crystal & space group & method & net magnetization [μB/atom] \\
\hline
titanium cobalt boride TiCo2B4 & Immm, #71 & r2SCAN & 0.00 \\
silver bismuth selenide Ag3BiSe4 & Cm, #8 & r2SCAN+rVV10 & 0.00 \\
zirconium titanium carbide ZrTiC & C2/m, #12 & r2SCAN & 0.00 \\
CsC8 & P6/mmm & r2SCAN & 0.00 \\